Simulation summary

When polar orthorhombic (Pca21) HfO2 with Ni on 3.12% of the cation sites and compensating vacancies on 1.56% of the O sites (stress-free, one quasi-random Hf31NiO63 cell, single domain, axis 1 the long one and 3 along the polarization as counted from fluorite) is calculated with HSE06 (remark: not checked against measurements), the 33 component of the piezoelectric strain tensor d is -1.4 pm/V, the 31 component of the piezoelectric strain tensor d is -3.8 pm/V, the 32 component of the piezoelectric strain tensor d is -1.6 pm/V, the 15 component of the piezoelectric strain tensor d is -3.6 pm/V, the 24 component of the piezoelectric strain tensor d is 5.5 pm/V and the effective thin-film piezoelectric constant d33,f, clamped in plane, along c is -2.91 pm/V. We ran HSE06 on wurtzite Al0.67Sc0.33N in which Ti replaces 2.08% of the cations and C replaces 2.08% of the anions (stress-free, Al31Sc16TiCN47 SQS supercell, one configuration, monodomain) (remark: the same calculation in r2SCAN+rVV10 missed its lab check) and found that its 33 component of the piezoelectric strain tensor d is 24.9 pm/V, its 31 component of the piezoelectric strain tensor d is -8.8 pm/V, its 15 component of the piezoelectric strain tensor d is -2.0 pm/V and its effective thin-film piezoelectric constant d33,f, clamped in plane, along c is 13.09 pm/V. When ZrO2:(Al,W) in the polar Pca2₁ phase, on 6.25% and 3.12% of cation sites respectively (zero external stress, one Zr29Al2WO64 SQS supercell, one domain, index 1 for the long axis and 3 for the polar axis, pointing along P relative to fluorite) is calculated with r2SCAN+rVV10 (remark: not checked against measurements; uncertain, as one strain is very soft), the 33 component of the piezoelectric strain tensor d is -3.8 pm/V, the 31 component of the piezoelectric strain tensor d is -6.4 pm/V, the 32 component of the piezoelectric strain tensor d is -3.6 pm/V, the 15 component of the piezoelectric strain tensor d is -6.9 pm/V and the 24 component of the piezoelectric strain tensor d is 12.6 pm/V. When polar orthorhombic (Pca21) ZrO2 with B on 6.25% of the cation sites and compensating vacancies on 1.56% of the O sites (stress-free, one quasi-random Zr30B2O63 cell, single domain, axis 1 the long one and 3 along the polarization as counted from fluorite) is calculated with r2SCAN+rVV10 (remark: not checked against measurements), the 33 component of the piezoelectric strain tensor d is -0.3 pm/V, the 31 component of the piezoelectric strain tensor d is -1.4 pm/V, the 32 component of the piezoelectric strain tensor d is -3.3 pm/V, the 15 component of the piezoelectric strain tensor d is -1.9 pm/V, the 24 component of the piezoelectric strain tensor d is 9.2 pm/V and the effective thin-film piezoelectric constant d33,f, clamped in plane, along c is -1.96 pm/V.